Computed values

NaKO in P4/nmm / r²SCAN+D3(BJ)-ATM / calculated band gap E<sub>g</sub>: 3.15 eV